{"compound": "In4BAs5", "space_group": "R3m", "method": "HSE06", "calculated band gap [eV]": 0.00}
{"compound": "Cs₂Pd₃Se₄", "space_group": "Fmmm", "system": "fixed Cs₂Ni₃Se₄ cell", "method": "HSE06", "calculated band gap [eV]": 1.53}
{"compound": "Sc₃LiIn₃Si₂", "space_group": "P6̄2m", "system": "fixed Sc₃CuIn₃Si₂ cell", "method": "HSE06", "calculated band gap [eV]": 0.00}
{"compound": "K2Au2Se3S", "space_group": "Amm2", "system": "on the lattice of Rb2Au2Se3S", "method": "r2SCAN", "calculated band gap [eV]": 1.15}